DFT results

- am-InGaZnO4, O atom (of a hydroxyl; neighbours Ga at 1.88 Å (which has 4 O), Zn at 2.10 Å (5 O), Zn at 2.23 Å (5 O); H at 0.973 Å; 0.97 Å from the defect) at interstitial H (charge +1; as a hydroxyl; nearest metals Ga at 2.4 Å, Zn at 2.5 Å, Zn at 2.7 Å, Zn at 2.8 Å and Ga at 2.9 Å): LAK with a full core hole on r2SCAN geometries (remark: such values missed their lab check; a learned potential made the glass; includes a lasting rearrangement of the glass) E_onset(with defect) − E_onset(without defect) for the same atom's O K-edge absorption 2.44 eV, shift of the intensity-weighted mean energy of the O K-edge absorption vs. the same atom with the defect absent 0.66 eV
- amorphous SiO2 with 4.1 OH/nm², tetrakis(dimethylamido)hafnium adsorbed on a full inhibitor layer of pivalic acid (bound by tBuCOOH + OH* → C5H9O2* + H2O; 2.8 per nm²), in-plane cell area 1.45 nm², pressure of the gas 10 Pa: transition-state theory on ωB97M-V//r2SCAN+rVV10 (remark: not checked against measurements; one patch of a glass that a learned potential made; the slab has a lower form; with estimated vibrations) log10 of the equilibrium fractional coverage of the molecular (non-dissociated) precursor state at 250 °C, ignoring its reactions -8.0